SevenNet-l3i5 (machine-learned potential) run on Hf3VO8 (C2/m) (remark: without LO-TO splitting) finished: maximum zone-center phonon frequency (no LO-TO splitting) = 770 cm⁻¹
rev-vdW-DF2 run on HfTaC2 (P4/mmm) (remark: without LO-TO splitting) finished: maximum zone-center phonon frequency (no LO-TO splitting) = 639 cm⁻¹
PBE+D3(BJ) run on InGaSe2 (R3m), (0001) biaxial strain, ε = -2.4% (remark: without LO-TO splitting) finished: maximum zone-center phonon frequency (no LO-TO splitting) = 273 cm⁻¹
PET-MAD-S 1.6 (machine-learned potential) run on RbSrInP2 (P-4m2) (remark: without LO-TO splitting) finished: maximum zone-center phonon frequency (no LO-TO splitting) = 281 cm⁻¹
MACE-MPA-0 (machine-learned potential) run on MgCu2-type ZrV2, (001) biaxial strain, ε = -1.2% (remark: without LO-TO splitting) finished: maximum zone-center phonon frequency (no LO-TO splitting) = 147 cm⁻¹
r2SCAN+rVV10 run on InGaS2 (P-6m2), (0001) biaxial strain, ε = +1.5% (remark: without LO-TO splitting) finished: maximum zone-center phonon frequency (no LO-TO splitting) = 334 cm⁻¹
SevenNet-l3i5 (machine-learned potential) run on RuNi2Sn (Fm-3m) (remark: without LO-TO splitting) finished: maximum zone-center phonon frequency (no LO-TO splitting) = 179 cm⁻¹
EAM (force field) run on L10 PdFe (P4/mmm) (remark: without LO-TO splitting) finished: maximum zone-center phonon frequency (no LO-TO splitting) = 243 cm⁻¹